First-principles data

* Lu3AlO6 (R-3): G₀W₀@r2SCAN (with r2SCAN's spin-orbit coupling added) theoretical minimum direct band gap (G0W0+SOC) 6.79 eV, theoretical difference between the direct and fundamental band gaps (G0W0+SOC) 0.11 eV
* cubic Ba2YTaO6 (Fm-3m): G₀W₀@r2SCAN (with r2SCAN's spin-orbit coupling added) theoretical minimum direct band gap (G0W0+SOC) 5.45 eV, theoretical difference between the direct and fundamental band gaps (G0W0+SOC) 0.00 eV
* orthorhombic K2SnTe2 (Cmc2_1): G₀W₀@r2SCAN (with r2SCAN's spin-orbit coupling added) theoretical minimum direct band gap (G0W0+SOC) 2.11 eV, theoretical difference between the direct and fundamental band gaps (G0W0+SOC) 0.05 eV
* Al3BN4 (Cm): G₀W₀@r2SCAN theoretical minimum direct band gap (G0W0+SOC) 5.98 eV, theoretical difference between the direct and fundamental band gaps (G0W0+SOC) 0.00 eV
* tetragonal ordered Ga0.75Al0.25P (I-42m): G₀W₀@r2SCAN (with r2SCAN's spin-orbit coupling added) theoretical minimum direct band gap (G0W0+SOC) 2.47 eV, theoretical difference between the direct and fundamental band gaps (G0W0+SOC) 0.04 eV
* hexagonal AlTe (P6_3/mmc): G₀W₀@r2SCAN (with r2SCAN's spin-orbit coupling added) theoretical minimum direct band gap (G0W0+SOC) 2.88 eV, theoretical difference between the direct and fundamental band gaps (G0W0+SOC) 1.01 eV
* chalcopyrite LiInTe2 (I-42d): G₀W₀@r2SCAN (with r2SCAN's spin-orbit coupling added) theoretical minimum direct band gap (G0W0+SOC) 2.44 eV, theoretical difference between the direct and fundamental band gaps (G0W0+SOC) 0.00 eV
* Au2SiO3 (P212121): G₀W₀@r2SCAN (with r2SCAN's spin-orbit coupling added) theoretical minimum direct band gap (G0W0+SOC) 3.39 eV, theoretical difference between the direct and fundamental band gaps (G0W0+SOC) 0.32 eV
* tetragonal Ag2InBSe4 (I-4): G₀W₀@r2SCAN (with r2SCAN's spin-orbit coupling added) theoretical minimum direct band gap (G0W0+SOC) 1.61 eV, theoretical difference between the direct and fundamental band gaps (G0W0+SOC) 0.06 eV
* CaCdO2 (Pmma): G₀W₀@r2SCAN (with r2SCAN's spin-orbit coupling added) theoretical minimum direct band gap (G0W0+SOC) 3.37 eV, theoretical difference between the direct and fundamental band gaps (G0W0+SOC) 0.84 eV
* BiScO4 (Cmmm): G₀W₀@r2SCAN (with r2SCAN's spin-orbit coupling added) theoretical minimum direct band gap (G0W0+SOC) 2.21 eV, theoretical difference between the direct and fundamental band gaps (G0W0+SOC) 0.00 eV
* orthorhombic Hf(CN2)2 (Pbcn): G₀W₀@r2SCAN (with r2SCAN's spin-orbit coupling added) theoretical minimum direct band gap (G0W0+SOC) 4.65 eV, theoretical difference between the direct and fundamental band gaps (G0W0+SOC) 0.00 eV
* CrVO4-type InVO4: G₀W₀@r2SCAN (with r2SCAN's spin-orbit coupling added) theoretical minimum direct band gap (G0W0+SOC) 5.37 eV, theoretical difference between the direct and fundamental band gaps (G0W0+SOC) 0.00 eV
* orthorhombic Ga2AlN3 (Imm2): G₀W₀@r2SCAN (with r2SCAN's spin-orbit coupling added) theoretical minimum direct band gap (G0W0+SOC) 4.20 eV, theoretical difference between the direct and fundamental band gaps (G0W0+SOC) 0.00 eV
* tetragonal Zn2OS (I-42d): G₀W₀@r2SCAN (with r2SCAN's spin-orbit coupling added) theoretical minimum direct band gap (G0W0+SOC) 2.85 eV, theoretical difference between the direct and fundamental band gaps (G0W0+SOC) 0.00 eV
* Zn2Sn2AsP3 (C2): G₀W₀@r2SCAN (with r2SCAN's spin-orbit coupling added) theoretical minimum direct band gap (G0W0+SOC) 1.37 eV, theoretical difference between the direct and fundamental band gaps (G0W0+SOC) 0.00 eV